A Ge substitutional on Ga (next to 2 As and 2 P) in ordered In₀.₂₅Ga₀.₇₅P₀.₂₅As₀.₇₅ (No. 38) (1 in 12) was studied in LDA, where its computed energy of the lowest unoccupied state relative to the highest occupied state equals 0.000 eV.

Within LDA, Pb substituting for As in CsKAs2P (Fmmm) (1 in 12) is found to have a computed energy of the lowest unoccupied state relative to the highest occupied state of 0.000 eV.

Within r²SCAN, a Mn substitutional on Cu in Cu₂CdGeTe₄ (No. 121) (1 in 8) (remark: doubtful: the moment doesn't fit the electron count, so bands are partly filled on this k-mesh) is found to have a computed energy of the lowest unoccupied state relative to the highest occupied state of 0.000 eV.

In₂Al₂NP₃ (No. 25) was studied in PBEsol, where its computed energy of the lowest unoccupied state relative to the highest occupied state equals 0.157 eV.

Within evGW0@r2SCAN, a Si substitutional on P in Na₃InP₂O₈ (No. 12) (1 in 8) is found to have a computed energy of the lowest unoccupied state relative to the highest occupied state of 3.317 eV.

A Si substitutional on N in In₄NP₃ (No. 25) (1 in 4) was studied in HSE06, where its computed energy of the lowest unoccupied state relative to the highest occupied state equals 0.000 eV.

Within PBEsol, a neutral missing Te atom (next to 3 Mg and 1 Zn) in ordered Mg₀.₂Zn₀.₈S₀.₆Te₀.₄ (No. 8) (30-atom cell) is found to have a computed energy of the lowest unoccupied state relative to the highest occupied state of 0.023 eV.

Within LDA, In₆P₂As₃Sb (No. 1) is found to have a computed energy of the lowest unoccupied state relative to the highest occupied state of 0.000 eV.

A Br substitutional on S (site 1 of 2) in ordered PbS₀.₅Se₀.₅ (No. 47) (1 in 6) was studied in PBEsol, where its computed energy of the lowest unoccupied state relative to the highest occupied state equals 0.000 eV.

Within HSE06, a Ta substitutional on Hf in HfFeZn₄ (No. 216) (1 in 4) (remark: doubtful: the moment doesn't fit the electron count, so bands are partly filled on this k-mesh) is found to have a computed energy of the lowest unoccupied state relative to the highest occupied state of 0.000 eV, a net magnetic moment of the simulation cell (spin only) of 7.75 μ_B and a maximum atom-resolved spin moment of 3.068 μ_B.

Within GFN1-xTB (tight binding), substitutional Br in diamond-cubic Ge (No. 227) (1 in 54) is found to have a computed energy of the lowest unoccupied state relative to the highest occupied state of 0.000 eV.

Within HSE06, a Sb substitutional on Te in ordered PbS₀.₅Se₀.₂₅Te₀.₂₅ (No. 25) (1 in 4) is found to have a computed energy of the lowest unoccupied state relative to the highest occupied state of 0.000 eV.

Neutral Te on the Pb site (next to 3 S and 3 Te) in Pb₄CdSTe₄ (No. 12) (30-atom cell) was studied in PBEsol, where its computed energy of the lowest unoccupied state relative to the highest occupied state equals 0.163 eV.

Within PBEsol, an Al substitutional on Ge (site 1 of 9) in Ge₉Si₅ (No. 44) (1 in 18) is found to have a computed energy of the lowest unoccupied state relative to the highest occupied state of 0.000 eV.

Ni₂B₂ClF₉ (No. 1) (middle pair) was studied in r²SCAN (remark: not the ground state), where its computed energy of the lowest unoccupied state relative to the highest occupied state equals 2.141 eV.

Within PBEsol, Ga19Pb2N9P12 (P1) (far pair) is found to have a computed energy of the lowest unoccupied state relative to the highest occupied state of 0.000 eV.